Simulation summary

* Np(PO₄)F₂ (Pmmn): r²SCAN+rVV10 nearest neighbours (P–O) 1.52 Å, nearest neighbours (Np–F) 2.00 Å
* ordered Hf₀.₇₅Ti₀.₂₅Pt (Pm): r²SCAN nearest neighbours (Hf–Pt) 2.69 Å, nearest neighbours (Ti–Pt) 2.69 Å
* LaIrAl (Pbcm): r²SCAN nearest neighbours (Ir–Al) 2.58 Å, nearest neighbours (La–Ir) 3.02 Å
* Rb2GeCl4F2 (C2/m): r²SCAN+rVV10 nearest neighbours (Ge–F) 1.80 Å, nearest neighbours (Ge–Cl) 2.30 Å, nearest neighbours (Rb–F) 2.94 Å
* LaAl₃H₁₂ (R3̄m): r²SCAN nearest neighbours (Al–H) 1.64 Å, nearest neighbours (La–H) 2.39 Å
* SbP₄O₁₂ (P1̄): r²SCAN nearest neighbours (P–O) 1.44 Å, nearest neighbours (Sb–O) 1.95 Å
* K₂SrPbBr₆ (P2₁/c): r²SCAN+rVV10 nearest neighbours (Pb–Br) 3.01 Å, nearest neighbours (Sr–Br) 3.02 Å, nearest neighbours (K–Br) 3.25 Å
* Cu₂PdF₆ (C2/c): r²SCAN nearest neighbours (Cu–F) 1.87 Å, nearest neighbours (Pd–F) 1.99 Å
* Mg4InGa2 (P1): r²SCAN nearest neighbours (Mg–Ga) 2.71 Å, nearest neighbours (Ga–Ga) 2.76 Å, nearest neighbours (Mg–In) 2.85 Å
* beta-technetium trichloride: r²SCAN+rVV10 nearest neighbours (Tc–Cl) 2.31 Å
* Cu₂SnTe₃ (Fdd2): r²SCAN+rVV10 nearest neighbours (Cu–Te) 2.55 Å, nearest neighbours (Sn–Te) 2.77 Å
* ordered PuBr₀.₅Cl₂.₅ (Pm): r²SCAN+U nearest neighbours (Pu–Cl) 2.88 Å, nearest neighbours (Pu–Br) 3.03 Å
* ThRhBi (F4̄3m): r²SCAN+rVV10 nearest neighbours (Rh–Bi) 2.93 Å, nearest neighbours (Th–Rh) 2.93 Å
* Na₃NdY₂S₆ (C2/m): r²SCAN nearest neighbours (Y–S) 2.76 Å, nearest neighbours (Nd–S) 2.83 Å, nearest neighbours (Na–S) 2.88 Å
* Rb₅TlF₆ (C2/m): r²SCAN nearest neighbours (Tl–F) 2.79 Å, nearest neighbours (Rb–F) 2.80 Å
* LiPb2BiTe4 (P2/m): r²SCAN+rVV10 nearest neighbours (Li–Te) 3.02 Å, nearest neighbours (Bi–Te) 3.12 Å, nearest neighbours (Pb–Te) 3.18 Å
* Ca₂IrB₁₀ (Pbam): r²SCAN nearest neighbours (B–B) 1.67 Å, nearest neighbours (Ir–B) 2.21 Å, nearest neighbours (Ca–B) 2.94 Å
* Rb3MoF6 (P21/c): r²SCAN+U nearest neighbours (Mo–F) 2.07 Å, nearest neighbours (Rb–F) 2.70 Å
* C12H8Cl2O9Pb2S2 (P-1): r²SCAN+rVV10 nearest neighbours (H–O) 0.97 Å, nearest neighbours (H–C) 1.08 Å, nearest neighbours (C–O) 1.33 Å, nearest neighbours (C–C) 1.38 Å, nearest neighbours (O–S) 1.45 Å, nearest neighbours (C–Cl) 1.73 Å
* V₄BC₂ (Cmcm): r²SCAN nearest neighbours (V–C) 1.98 Å, nearest neighbours (V–B) 2.12 Å
* LiCu2Ge (Fm-3m): r²SCAN nearest neighbours (Cu–Ge) 2.53 Å, nearest neighbours (Li–Cu) 2.53 Å
* KMgMnCl6 (C2/c): r²SCAN+U+rVV10 nearest neighbours (Mn–Cl) 2.32 Å, nearest neighbours (Mg–Cl) 2.41 Å, nearest neighbours (K–Cl) 3.04 Å
* Tl (P63/mmc): r²SCAN nearest neighbours (Tl–Tl) 3.45 Å
* Pr₇BBr₁₂ (R3̄): r²SCAN+rVV10 nearest neighbours (Pr–B) 2.68 Å, nearest neighbours (Pr–Br) 2.97 Å